Compound	System	Functional	Remark	Result
hydroxylated α-Al2O3(0001) slab with 15.3 bridging OH per nm² of surface	ordered monolayer of the aminosilane C16H21NSi (O-H* + R-SiMe2(NMe2) → O-SiMe2R* + HNMe2, R = biphenyl-4-yl), 2.04 molecules per nm², 2 per cell	BEEF-vdW on rev-vdW-DF2 geometries	this kind of calculation missed its lab check; such changes were mostly too negative	surface-dipole contribution to the work function change on coating (vacuum-level step, no band bending) 0.51 eV
amorphous In-Ga-Zn oxide (In:Ga:Zn = 3:1:1)	Ga atom (bonded to 4 O; 3.21 Å from the defect) at an O vacancy holding one H (charge -1; as H on metal; the missing O was bonded to 2 In and 2 Zn; nearest metals Zn at 2.0 Å, In at 2.3 Å, In at 2.4 Å, Ga at 2.5 Å and Zn at 2.6 Å)	LAK on r2SCAN geometries	such values missed their lab check; a learned potential made the glass; it may ionize in a larger cell; metals trap two of the electrons, and in HSE06 such forms are almost never as stable as charge +1	⁷¹Ga quadrupole coupling C_Q (eQV_zz/h) 13.4 MHz
the gas-phase protolysis SiBr4 + HCl → SiBr3Cl + HBr	-	transition-state theory with Eckart tunneling on PW6B95-D3(BJ)//ωB97X-D3(BJ)	the same calculation in ωB97M-V missed its lab check on rates	log10 rate constant (cm3 molecule-1 s-1, 100 °C, high-P limit) -35.0; log10 rate constant (cm3 molecule-1 s-1, 200 °C, high-P limit) -30.2; log10 rate constant (cm3 molecule-1 s-1, 300 °C, high-P limit) -27.1; log10 rate constant (cm3 molecule-1 s-1, 400 °C, high-P limit) -24.9
gaseous InCl(AsH3)	name: (arsine)chloroindium	binary-encounter-Bethe (BEB) theory on Hartree-Fock orbitals with an ωB97M-V threshold	not checked against measurements	total electron ionization (EI) cross-section maximum 12.8 Å²; electron energy at which the ionization cross section peaks 63 eV
β-Si3N4	(V_{N}–Si_{N}) defect complex, charge +1, spin 1/2, on the N site with 3 Si at a mean 1.73 Å and the N site with 3 Si at a mean 1.74 Å, about C1 symmetry, nucleus: Si with 1 N at 1.94 Å and 3 Si at 2.17 to 2.22 Å, part of the defect, 3.6 Å from the atom with the most spin	HSE06	-	N↑ − N↓ in the atom's Voronoi cell 0.008 electrons; local s-channel spin population (PAW-sphere projection) -0.001 electrons; local p-channel spin population (PAW-sphere projection) -0.002 electrons; d-orbital spin population in the atom's PAW sphere 0.002 electrons
an extra Ru atom in amorphous MgSiO3	charge +1, mean over cells	r2SCAN+rVV10 on r2SCAN geometries	not checked against measurements; a learned potential made the glass; a lower path may be missing	migration barrier over 10 Å from the lowest-energy site 2.13 eV
Al-terminated C2/m CuAl(001) with 8.2 O atoms per nm², deposited at random and annealed	mean of 2 samples, cut with its top layer 0.22 Å above the next (Al) layer, termination variant 1, 146 Å² surface cell, cell with β = 125°	r2SCAN + Boltzmann transport	this method missed its lab check on pure metals; the bare face reconstructs in this cell	1 - p (0 for a specular surface) 0.821; dρ/d(1/t) per surface in the thick-film limit, averaged over transport directions 19.26 μΩ cm nm; resistivity increase due to surface scattering times film thickness, per surface, for thick films carrying current along [010] 15.56 μΩ cm nm; resistivity increase due to surface scattering times film thickness, per surface, for thick films carrying current along [100] 22.95 μΩ cm nm
the gas-phase ligand exchange MoO2F2 + AlCl3 → MoO2ClF + AlCl2F	-	PBE0-D3(BJ)//ωB97X-D3(BJ)	not checked against measurements	reaction enthalpy ΔH_r (298 K) -23.0 kJ/mol